First-principles data

Within r2SCAN meta-GGA, an In atom (bonded to 5 O; 3.11 Å from the defect) at interstitial H (charge +1; as a hydroxyl; nearest metals Zn at 2.5 Å, In at 2.6 Å, In at 2.7 Å, Zn at 2.9 Å and In at 3.1 Å) in amorphous phase of In-Ga-Zn-O with 2:1:2 cation stoichiometry (remark: not checked against measurements; a learned potential made the glass; without the cell's charged background, about 0.2 eV higher per unit of positive charge; with the core hole its sign may differ) is found to have an initial-state In 1s binding-energy shift (relative to its element's mean in the defect-free film) of 0.21 eV and an initial-state In 1s binding-energy shift (relative to the same atom without the defect) of 0.01 eV.